First-principles data

1. pristine Ta(110), Zn atom (in C2H5Zn; bonded to C, and to 3 Ta of the surface) of reacted ZnEt2 (split into C2H5Zn (on Ta) and C2H5 (on Ta)), surface coverage 0.81 nm⁻²: r2SCAN+rVV10 (remark: other products may be lower) r(Zn-C) 1.96 angstrom, shortest Zn–Ta bond length to the surface 2.81 angstrom, longest Zn–Ta(surf) bond length 2.88 angstrom, vertical distance above the highest heavy atom of the adsorbate-free surface 2.2 angstrom